formula & system & functional & remark & result \\
\hline
gaseous V(NMe2)3 & name: tris(dimethylamido)vanadium & ωB97M-V//ωB97X-D3(BJ) & - & change in the cation's energy on relaxing from the neutral's geometry -0.69 eV \\
Nb(110) at a terrace loading of 0.8 F/nm² & etch step *NbF4 + *F → NbF5(g) (the Nb is an adatom, and takes F from the terrace), 1.23 nm^2 surface supercell & r2SCAN+rVV10 & other bonds change too & Bader charge of the reacting F atom at the transition state -0.78 e \\